DFT results

Ga2Y2Mg (space group P4/mbm, No. 127), (100) surface, 11.0 Å thick film / HISS+SOC (remark: doubtful: it includes the strain energy of another functional's geometry) / surface formation energy 1.45 J/m2